DFT results

PET-OMat-S (machine-learned potential) predicts that RhCo (I41/amd) has a frequency of the lowest Γ-point optical mode (negative values denote imaginary frequencies) of 170.7 1/cm. GGA-PBEsol predicts that MnFeAl4 (P4/mmm) has a frequency of the lowest Γ-point optical mode (negative values denote imaginary frequencies) of 161.8 1/cm. PET-OMat-S (machine-learned potential) gives Co4PtAl5 (P4/mmm) a frequency of the lowest Γ-point optical mode (negative values denote imaginary frequencies) of 59.36 1/cm. GGA-PBEsol gives ScGeTe (P4/nmm) a frequency of the lowest Γ-point optical mode (negative values denote imaginary frequencies) of 78.73 1/cm. GGA-PBEsol predicts that TaAsTe (Immm) has a frequency of the lowest Γ-point optical mode (negative values denote imaginary frequencies) of 71.84 1/cm. PET-OMAD-S (machine-learned potential) gives HfTi3Ga2 (Pmc21) a frequency of the lowest Γ-point optical mode (negative values denote imaginary frequencies) of 84.44 1/cm. GGA-PBEsol gives CaTi2Ga4 (I4/mmm) a frequency of the lowest Γ-point optical mode (negative values denote imaginary frequencies) of 113.0 1/cm. PET-OMat-S (machine-learned potential) predicts that Co8Al (I4/mmm) has a frequency of the lowest Γ-point optical mode (negative values denote imaginary frequencies) of 156.4 1/cm. PET-OMat-S (machine-learned potential) gives Fe5NiAl6 (Cmmm) a frequency of the lowest Γ-point optical mode (negative values denote imaginary frequencies) of 112.4 1/cm. GGA-PBEsol gives AgHg2BSe4 (I-4) a frequency of the lowest Γ-point optical mode (negative values denote imaginary frequencies) of 16.51 1/cm. PET-OMAD-S (machine-learned potential) gives PtCu5 (P2/m) a frequency of the lowest Γ-point optical mode (negative values denote imaginary frequencies) of 74.87 1/cm. SevenNet-l3i5 (machine-learned potential) gives NbPtGe (P-6m2) a frequency of the lowest Γ-point optical mode (negative values denote imaginary frequencies) of 52.12 1/cm. GGA-PBEsol predicts that Y2CoZn (P4/mmm) has a frequency of the lowest Γ-point optical mode (negative values denote imaginary frequencies) of 95.29 1/cm. GGA-PBEsol gives CsPb2Cl5 (Immm) a frequency of the lowest Γ-point optical mode (negative values denote imaginary frequencies) of 34.93 1/cm. DFT-LDA predicts that TiSn2S6 (P-31m) (remark: doubtful: it relaxed to a cell whose proportions differ from the given one's by over 8%) has a frequency of the lowest Γ-point optical mode (negative values denote imaginary frequencies) of -65.13 1/cm. GGA-PBEsol predicts that Ta6W5Ru (Immm) has a frequency of the lowest Γ-point optical mode (negative values denote imaginary frequencies) of 116.1 1/cm. SevenNet-0 (machine-learned potential) gives Ta5Mo (Cmmm) a frequency of the lowest Γ-point optical mode (negative values denote imaginary frequencies) of 52.16 1/cm. PET-MAD-S 1.6 (machine-learned potential) predicts that Ta2Ir2AlSb (I-42d) has a frequency of the lowest Γ-point optical mode (negative values denote imaginary frequencies) of 100.5 1/cm. r²SCAN predicts that inverse Heusler Fe2CoAl (remark: doubtful) has a frequency of the lowest Γ-point optical mode (negative values denote imaginary frequencies) of 220.2 1/cm. PET-OMat-S+D3(BJ) (machine-learned potential) gives Sc4CoSb (C2/c) a frequency of the lowest Γ-point optical mode (negative values denote imaginary frequencies) of 72.07 1/cm. MACE-MPA-0 (machine-learned potential) gives ZrNbW2N4 (P-6m2) (remark: doubtful: it relaxed to a cell whose proportions differ from the given one's by over 8%) a frequency of the lowest Γ-point optical mode (negative values denote imaginary frequencies) of 59.91 1/cm. PET-MAD-S 1.6 (machine-learned potential) gives LaTl5Te4 (C2/m) a frequency of the lowest Γ-point optical mode (negative values denote imaginary frequencies) of 22.15 1/cm. GGA-PBEsol predicts that YWN2 (Pnma) has a frequency of the lowest Γ-point optical mode (negative values denote imaginary frequencies) of 81.82 1/cm. PET-OMat-S+D3(BJ) (machine-learned potential) predicts that GaBP2 (P3m1) has a frequency of the lowest Γ-point optical mode (negative values denote imaginary frequencies) of 60.31 1/cm. MACE-MPA-0+D3(BJ) (machine-learned potential) gives InSiTe3 (C2/m) a frequency of the lowest Γ-point optical mode (negative values denote imaginary frequencies) of 34.24 1/cm. PET-OMAD-S (machine-learned potential) gives CaY2Se4 (Imma) a frequency of the lowest Γ-point optical mode (negative values denote imaginary frequencies) of 57.27 1/cm. GGA-PBEsol predicts that Zr2Ti2BiSb (I4mm) has a frequency of the lowest Γ-point optical mode (negative values denote imaginary frequencies) of 74.32 1/cm. GGA-PBEsol gives NbNi2Al (P63/mmc) a frequency of the lowest Γ-point optical mode (negative values denote imaginary frequencies) of 118.4 1/cm. GGA-PBEsol gives Co2Pt2Ni3 (I4/mmm) a frequency of the lowest Γ-point optical mode (negative values denote imaginary frequencies) of 72.89 1/cm. MACE-MPA-0 (machine-learned potential) gives ScMnSi (P4/nmm) a frequency of the lowest Γ-point optical mode (negative values denote imaginary frequencies) of 143.9 1/cm. SevenNet-l3i5 (machine-learned potential) predicts that Sc5Co4Cu (P4/mmm) has a frequency of the lowest Γ-point optical mode (negative values denote imaginary frequencies) of 43.91 1/cm. GGA-PBEsol gives Hf2Mn3Ge (P63/mmc) a frequency of the lowest Γ-point optical mode (negative values denote imaginary frequencies) of 77.76 1/cm.